Q: What does one-shot HSE06 on r2SCAN+rVV10 orbitals and geometries give for a substrate-free ZrO2 film 6 cation layers thick, cut parallel to the (010) plane of the monoclinic P21/c crystal (1×2 cell, bare) (remark: not checked against measurements; the k-mesh can miss a band edge)?
A: The EA (bulk band edge, mean of both faces) is 3.50 eV.